PdAs2 (space group Pa-3), Cu substituting for Pd, 1 in 8
functional: r2SCAN
unit-cell edge length a: 6.021 Å
⟨d⟩ from the doped site to its 6 NNs: 2.488 Å
volume change per atom: -0.364 %